DFT results

[r2SCAN+rVV10] a-Al2O3 with an OH site density of 7.2 sites/nm², MoO2Cl2 adsorbed on a full inhibitor layer of pyridine (bound by pyridine → pyridine*; 0.9 per nm²), lateral cell area: 1.11 nm² (remark: one patch of a glass that a learned potential made; the slab has a lower form): shortest distance from the molecule's Cl to the surface's H = 2.40 Å, shortest distance from the molecule's O to the surface's Al = 2.35 Å, shortest distance from the molecule's Mo to the surface's O = 2.11 Å, height of the precursor's Mo above the undisturbed layer's top heavy atom = -2.6 Å, net Bader charge of the adsorbed molecule = -0.20 e